Simulation summary

pseudomorphic Ta on W(110) by rev-vdW-DF2 (remark: the same calculation in r2SCAN+rVV10 missed its lab check on wetting) => energy per atom to add monolayer 1 from the unstrained bulk metal (negative if it wets) -0.45 eV, energy per atom to add monolayer 2 from the unstrained bulk metal -0.06 eV, energy per atom to add monolayer 3 from the unstrained bulk metal 0.07 eV, change in surface energy from the first monolayer, against the bulk metal -1.01 J/m², binding energy per atom of the first monolayer against free atoms (positive if bound) 8.70 eV, energy per atom to bury the first monolayer under the substrate's top layer 0.19 eV
coherently strained Ti on TiN(111) with a full O monolayer where the next N layer would sit by rev-vdW-DF2 (remark: the same calculation in r2SCAN+rVV10 missed its lab check on wetting; an idealized termination) => energy per atom to add monolayer 1 from the unstrained bulk metal (negative if it wets) 0.40 eV, energy per atom to add monolayer 2 from the unstrained bulk metal -0.41 eV, energy per atom to add monolayer 3 from the unstrained bulk metal 0.05 eV, change in surface energy from the first monolayer, against the bulk metal 0.82 J/m², binding energy per atom of the first monolayer against free atoms (positive if bound) 4.99 eV
pseudomorphic V on Ir(100) by r2SCAN+rVV10 (remark: this method missed its lab check on wetting) => energy per atom to add monolayer 1 from the unstrained bulk metal (negative if it wets) -0.72 eV, energy per atom to add monolayer 2 from the unstrained bulk metal -0.03 eV, energy per atom to add monolayer 3 from the unstrained bulk metal 0.27 eV, change in surface energy from the first monolayer, against the bulk metal -1.58 J/m², binding energy per atom of the first monolayer against free atoms (positive if bound) 5.63 eV, energy per atom to bury the first monolayer under the substrate's top layer -0.85 eV
coherent epitaxial Os film on Au(100) by r2SCAN+rVV10 (remark: this method missed its lab check on wetting) => energy per atom to add monolayer 1 from the unstrained bulk metal (negative if it wets) 2.88 eV, energy per atom to add monolayer 2 from the unstrained bulk metal -0.61 eV, energy per atom to add monolayer 3 from the unstrained bulk metal 1.09 eV, change in surface energy from the first monolayer, against the bulk metal 5.49 J/m², binding energy per atom of the first monolayer against free atoms (positive if bound) 5.68 eV, energy per atom to bury the first monolayer under the substrate's top layer -0.86 eV
Co grown pseudomorphically on clean θ-TaN(0001) with Ta termination by RPBE (remark: the same calculation in r2SCAN+rVV10 missed its lab check on wetting) => energy per atom to add monolayer 1 from the unstrained bulk metal (negative if it wets) -0.15 eV, energy per atom to add monolayer 2 from the unstrained bulk metal 0.41 eV, energy per atom to add monolayer 3 from the unstrained bulk metal 0.37 eV, change in surface energy from the first monolayer, against the bulk metal -0.31 J/m², binding energy per atom of the first monolayer against free atoms (positive if bound) 4.50 eV
coherent epitaxial V film on Pt(100) by rev-vdW-DF2 (remark: the same calculation in r2SCAN+rVV10 missed its lab check on wetting) => energy per atom to add monolayer 1 from the unstrained bulk metal (negative if it wets) -0.08 eV, change in surface energy from the first monolayer, against the bulk metal -0.17 J/m², energy per atom to bury the first monolayer under the substrate's top layer -1.79 eV
pseudomorphic Zn on Au(111) by rev-vdW-DF2 (remark: the same calculation in r2SCAN+rVV10 missed its lab check on wetting) => energy per atom to add monolayer 1 from the unstrained bulk metal (negative if it wets) -0.12 eV, energy per atom to add monolayer 2 from the unstrained bulk metal -0.02 eV, energy per atom to add monolayer 3 from the unstrained bulk metal -0.02 eV, change in surface energy from the first monolayer, against the bulk metal -0.26 J/m², binding energy per atom of the first monolayer against free atoms (positive if bound) 1.22 eV, energy per atom to bury the first monolayer under the substrate's top layer -0.24 eV
coherent epitaxial W film on Pd(110) by r2SCAN+rVV10 (remark: this method missed its lab check on wetting; the program warned about an electronic state; the slab's magnetism may be an artefact) => energy per atom to add monolayer 1 from the unstrained bulk metal (negative if it wets) 1.32 eV, energy per atom to add monolayer 3 from the unstrained bulk metal 0.56 eV, change in surface energy from the first monolayer, against the bulk metal 1.98 J/m², binding energy per atom of the first monolayer against free atoms (positive if bound) 7.03 eV
coherent epitaxial Fe film on W(100) by RPBE (remark: the same calculation in r2SCAN+rVV10 missed its lab check on wetting) => energy per atom to add monolayer 1 from the unstrained bulk metal (negative if it wets) -0.61 eV, energy per atom to add monolayer 2 from the unstrained bulk metal -0.05 eV, energy per atom to add monolayer 3 from the unstrained bulk metal 0.08 eV, change in surface energy from the first monolayer, against the bulk metal -0.96 J/m², binding energy per atom of the first monolayer against free atoms (positive if bound) 4.88 eV, energy per atom to bury the first monolayer under the substrate's top layer 0.93 eV
coherent epitaxial Fe film on Mo(100) by GGA-PBEsol (remark: the same calculation in r2SCAN+rVV10 missed its lab check on wetting) => energy per atom to add monolayer 1 from the unstrained bulk metal (negative if it wets) -0.17 eV, energy per atom to add monolayer 2 from the unstrained bulk metal 0.16 eV, energy per atom to add monolayer 3 from the unstrained bulk metal 0.17 eV, change in surface energy from the first monolayer, against the bulk metal -0.28 J/m², binding energy per atom of the first monolayer against free atoms (positive if bound) 5.83 eV, energy per atom to bury the first monolayer under the substrate's top layer 0.50 eV
pseudomorphic Ni on bare TiN(111), ending in Ti by GGA-PBEsol (remark: the same calculation in r2SCAN+rVV10 missed its lab check on wetting; the slab's magnetism may be an artefact) => energy per atom to add monolayer 1 from the unstrained bulk metal (negative if it wets) -0.12 eV, energy per atom to add monolayer 2 from the unstrained bulk metal 0.91 eV, energy per atom to add monolayer 3 from the unstrained bulk metal 0.48 eV, change in surface energy from the first monolayer, against the bulk metal -0.25 J/m², binding energy per atom of the first monolayer against free atoms (positive if bound) 5.58 eV
pseudomorphic Re on Pt(100) by RPBE (remark: the same calculation in r2SCAN+rVV10 missed its lab check on wetting) => energy per atom to add monolayer 1 from the unstrained bulk metal (negative if it wets) 1.02 eV, energy per atom to add monolayer 2 from the unstrained bulk metal -0.28 eV, energy per atom to add monolayer 3 from the unstrained bulk metal 0.05 eV, change in surface energy from the first monolayer, against the bulk metal 2.05 J/m², binding energy per atom of the first monolayer against free atoms (positive if bound) 6.03 eV, energy per atom to bury the first monolayer under the substrate's top layer -1.56 eV
coherent epitaxial W film on Mg(0001) by rev-vdW-DF2 (remark: the same calculation in r2SCAN+rVV10 missed its lab check on wetting) => energy per atom to add monolayer 1 from the unstrained bulk metal (negative if it wets) 3.08 eV, energy per atom to add monolayer 2 from the unstrained bulk metal -0.52 eV, energy per atom to add monolayer 3 from the unstrained bulk metal 1.07 eV, change in surface energy from the first monolayer, against the bulk metal 5.60 J/m², binding energy per atom of the first monolayer against free atoms (positive if bound) 5.66 eV, energy per atom to bury the first monolayer under the substrate's top layer -1.09 eV
pseudomorphic Ag on Au(100) by GGA-PBEsol (remark: the same calculation in r2SCAN+rVV10 missed its lab check on wetting) => energy per atom to add monolayer 1 from the unstrained bulk metal (negative if it wets) -0.08 eV, energy per atom to add monolayer 2 from the unstrained bulk metal -0.03 eV, energy per atom to add monolayer 3 from the unstrained bulk metal 0.01 eV, change in surface energy from the first monolayer, against the bulk metal -0.15 J/m², binding energy per atom of the first monolayer against free atoms (positive if bound) 3.16 eV, energy per atom to bury the first monolayer under the substrate's top layer -0.10 eV
coherent epitaxial Os film on Ta(110) by rev-vdW-DF2 (remark: the same calculation in r2SCAN+rVV10 missed its lab check on wetting) => energy per atom to add monolayer 1 from the unstrained bulk metal (negative if it wets) 0.18 eV, energy per atom to add monolayer 2 from the unstrained bulk metal 0.89 eV, energy per atom to add monolayer 3 from the unstrained bulk metal 0.52 eV, change in surface energy from the first monolayer, against the bulk metal 0.38 J/m², binding energy per atom of the first monolayer against free atoms (positive if bound) 8.53 eV, energy per atom to bury the first monolayer under the substrate's top layer -0.22 eV
epitaxial Fe film lattice-matched in plane to the bare TiC(100) substrate by GGA-PBEsol (remark: the same calculation in r2SCAN+rVV10 missed its lab check on wetting) => energy per atom to add monolayer 1 from the unstrained bulk metal (negative if it wets) 1.21 eV, energy per atom to add monolayer 2 from the unstrained bulk metal -0.51 eV, energy per atom to add monolayer 3 from the unstrained bulk metal 0.29 eV, change in surface energy from the first monolayer, against the bulk metal 2.08 J/m², binding energy per atom of the first monolayer against free atoms (positive if bound) 4.44 eV
coherent epitaxial Nb film on Zr(0001) by GGA-PBEsol (remark: the same calculation in r2SCAN+rVV10 missed its lab check on wetting) => energy per atom to add monolayer 1 from the unstrained bulk metal (negative if it wets) 0.81 eV, energy per atom to add monolayer 2 from the unstrained bulk metal -0.06 eV, energy per atom to add monolayer 3 from the unstrained bulk metal 0.27 eV, change in surface energy from the first monolayer, against the bulk metal 1.48 J/m², energy per atom to bury the first monolayer under the substrate's top layer -0.48 eV
pseudomorphic Ta on bare cubic TaN(100) by rev-vdW-DF2 (remark: the same calculation in r2SCAN+rVV10 missed its lab check on wetting; depends on the slab's thickness, as the crystal is unstable; a soft, vacancy-free slab, unlike the real crystal; the slab's layers can slide, which moves energies by 0.2 eV) => energy per atom to add monolayer 1 from the unstrained bulk metal (negative if it wets) 0.64 eV, energy per atom to add monolayer 2 from the unstrained bulk metal -0.11 eV, change in surface energy from the first monolayer, against the bulk metal 1.07 J/m², binding energy per atom of the first monolayer against free atoms (positive if bound) 7.62 eV
coherent epitaxial W film on Al(111) by RPBE (remark: the same calculation in r2SCAN+rVV10 missed its lab check on wetting) => energy per atom to add monolayer 1 from the unstrained bulk metal (negative if it wets) 1.13 eV, energy per atom to add monolayer 2 from the unstrained bulk metal 0.16 eV, energy per atom to add monolayer 3 from the unstrained bulk metal 0.40 eV, change in surface energy from the first monolayer, against the bulk metal 2.53 J/m², binding energy per atom of the first monolayer against free atoms (positive if bound) 6.53 eV, energy per atom to bury the first monolayer under the substrate's top layer -0.98 eV
pseudomorphic Cu on Ir(110) by RPBE (remark: the same calculation in r2SCAN+rVV10 missed its lab check on wetting) => energy per atom to add monolayer 1 from the unstrained bulk metal (negative if it wets) -0.57 eV, energy per atom to add monolayer 2 from the unstrained bulk metal -0.06 eV, energy per atom to add monolayer 3 from the unstrained bulk metal 0.07 eV, change in surface energy from the first monolayer, against the bulk metal -0.86 J/m², binding energy per atom of the first monolayer against free atoms (positive if bound) 3.61 eV, energy per atom to bury the first monolayer under the substrate's top layer 0.94 eV
coherent epitaxial Ir film on Ta(110) by rev-vdW-DF2 (remark: the same calculation in r2SCAN+rVV10 missed its lab check on wetting) => energy per atom to add monolayer 1 from the unstrained bulk metal (negative if it wets) -0.50 eV, energy per atom to add monolayer 2 from the unstrained bulk metal 0.76 eV, energy per atom to add monolayer 3 from the unstrained bulk metal 0.32 eV, change in surface energy from the first monolayer, against the bulk metal -1.05 J/m², binding energy per atom of the first monolayer against free atoms (positive if bound) 8.21 eV, energy per atom to bury the first monolayer under the substrate's top layer 0.05 eV
coherent epitaxial Rh film on Ir(111) by rev-vdW-DF2 (remark: the same calculation in r2SCAN+rVV10 missed its lab check on wetting) => energy per atom to add monolayer 1 from the unstrained bulk metal (negative if it wets) -0.10 eV, energy per atom to add monolayer 2 from the unstrained bulk metal 0.00 eV, energy per atom to add monolayer 3 from the unstrained bulk metal 0.01 eV, change in surface energy from the first monolayer, against the bulk metal -0.24 J/m², binding energy per atom of the first monolayer against free atoms (positive if bound) 6.21 eV, energy per atom to bury the first monolayer under the substrate's top layer 0.05 eV
coherent epitaxial Ru film on Ni(111) by GGA-PBEsol (remark: the same calculation in r2SCAN+rVV10 missed its lab check on wetting) => energy per atom to add monolayer 1 from the unstrained bulk metal (negative if it wets) 0.75 eV, change in surface energy from the first monolayer, against the bulk metal 2.30 J/m², binding energy per atom of the first monolayer against free atoms (positive if bound) 7.02 eV
coherently strained Ir on TiN(111) with a full O monolayer where the next N layer would sit by r2SCAN+rVV10 (remark: this method missed its lab check on wetting; an idealized termination) => energy per atom to add monolayer 1 from the unstrained bulk metal (negative if it wets) 2.92 eV, energy per atom to add monolayer 2 from the unstrained bulk metal 0.06 eV, energy per atom to add monolayer 3 from the unstrained bulk metal 0.39 eV, change in surface energy from the first monolayer, against the bulk metal 6.05 J/m², binding energy per atom of the first monolayer against free atoms (positive if bound) 4.66 eV